Calculated properties

formula & symmetry & method & remark & mixing energy relative to RuAl and RuSn in the Pm-3m structure [meV/atom] \\
\hline
AlRu4Sn3 & Im-3m, no. 229 & LDA & doubtful: it includes the strain energy of another functional's geometry & -0.602 \\